Formula, Space group, Case, Method, Remark, "Distance from the Ti atom to its nearest neighbour, Si (charge 0) [Å]"
diamond cubic Si, #227, Ti interstitial, r2SCAN, this charge state isn't settled, 2.42